Calculated properties

| crystal | symmetry | case | method | remark | result | measured |
|---|---|---|---|---|---|---|
| powellite (CaMoO4) | - | - | PBEsol | - | lowest optical phonon at the zone centre (negative if imaginary) 104.7 cm⁻¹; mean electronic relative permittivity 4.079; long-wavelength refractive index (mean over directions) 2.020; birefringence (extraordinary less ordinary index) 0.012 | refractive index 2 (powellite), size of the birefringence 0.011 (powellite, at 589 nm) |
| BaCa2Pb3S6 | C2/m, no. 12 | - | B1WC | - | computed band gap 2.36 eV | - |
| Ca2LiO2Br | R-3m | - | SevenNet-0 (machine-learned potential) | - | bulk modulus 60 GPa | - |
| CsYSnCl6 | P312, no. 149 | -2.25% isotropic strain within the (0001) plane | HSE06 | - | computed band gap 4.84 eV | - |
| ordered W0.75Mo0.25Se0.5Te1.5 | P3m1, no. 156 | uniaxial strain ∥ [1-100]: -1.2% | r2SCAN+rVV10 | without LO-TO splitting | highest zone-center phonon frequency 296 cm-1 | - |
| ordered SrMnSn0.75Ge0.25 | I4mm, no. 107 | - | HSEsol | not the ground state; doubtful | volume 27.3 Å³/atom | - |
| WCu4 | I4/mmm, no. 139 | - | PBEsol | doubtful | density of states within about 0.2 eV of the Fermi level 0.462 states/eV per atom | - |
| ordered Cs0.25Rb0.75HPo | Imm2, no. 44 | - | r2SCAN | - | volume 35.0 Å³/atom | - |